The (110) facet of common salt (NaCl) (10.0 Å slab) was studied in DFT-PBE, where its average nearest-neighbor distance ⟨d_NN⟩ equals 2.769 angstrom, its slab thickness d between the centres of the outermost atoms equals 8.052 angstrom and its smallest interatomic separation equals 2.717 angstrom.
Within DFT-PBEsol, Ga2AlP2As (space group Cm) is found to have a bulk modulus K of 80 GPa.
A 2D form of CdSn5O6 (space group Pmm2) (1 layer thick) was studied in DFT (LDA) (remark: doubtful), where its E_vac − E_VBM equals 4.79 eV.
Al6As3PSb2 (space group C2) was studied in DFT-PBEsol (remark: doubtful), where its static dielectric constant κ equals 12.3.